First-principles data

Compound  Space group  Theory  Remark  Slope of ln(magnetic moment) vs. ln(volume)  Bulk modulus B [GPa]
Nb5VRu4  C2/m  DFT-r2SCAN  -  3.87  227
VMnFe6  Pm-3  DFT-r2SCAN  -  0.94  145
antiperovskite Fe3SnC  Pm-3m  DFT-r2SCAN  -  1.37  145
Ba7Ru4O15Br2  R-3m  DFT-r2SCAN  -  0.22  62.8
TaMn2Pd9  P4/mmm  DFT-r2SCAN  -  0.26  175
SrFePdAl5  Imm2  DFT-r2SCAN  -  0.86  73.0
FeCo4  I4/mmm  DFT-r2SCAN  -  0.30  209
Eu2B5O9Br  Pnn2  DFT-r2SCAN  -  0.00  74.9
FePt2Zn  P4/mmm  DFT-r2SCAN  -  0.34  206
CrZnAl2  I-4m2  DFT-r2SCAN  -  1.17  93.3
Heusler Ir2MnAl  Fm-3m  DFT-r2SCAN  -  0.47  236
L21 Ru2CrSn  -  DFT-r2SCAN  -  1.10  219
Sc5CoZn4  P4/mmm  DFT-r2SCAN  -  1.28  84.4
Sr12Fe8O27  P-1  r2SCAN+U  -  0.11  133
NiPt9Al2  P4/mmm  DFT-r2SCAN  -  1.79  246
La6InBi  P4/mmm  DFT-r2SCAN  -  11.2  39.7
Pr2Co3Ge5  Ibam  DFT-r2SCAN  4f moments left out  2.91  113
MnInTiS3  Cmcm  DFT-r2SCAN  -  0.37  34.3
MgV3Ru4  P4/mmm  DFT-r2SCAN  -  15.4  198
LaCrAsO  P4/nmm  DFT-r2SCAN  -  0.56  77.5
Ce2Ni3Si5  Ibam  DFT-r2SCAN  -  1.99  127
FeNi9Si2  P4/mmm  DFT-r2SCAN  -  0.64  229
Cu3Mn3S8  R-3m  DFT-r2SCAN  -  1.50  85.1
NiAs-type CrSe  P63/mmc  DFT-r2SCAN  -  0.24  84.3